We ran HSE06 on Ru₃Pt₂NiAl₂ (No. 123) (+3.6% shear deformation between [001] and [110]) and found that its average DOS within approximately ±0.2 eV of the Fermi level is 0.584 states/eV per atom.
When Sn3Ge6C (R3m) is calculated with PET-OMAD-S (machine-learned potential), the lowest zone-center optical phonon frequency (negative if imaginary) is 30.50 cm^-1.
We ran r2SCAN on Cu₂STe (No. 160) and found that its V/N is 20.6 Å^3/atom.
When Ge₂Si₃ (No. 74) ((010)-plane biaxial strain: +1%) is calculated with HSE06, the calculated smallest valence-to-conduction band gap at the same k-point is 1.008 eV.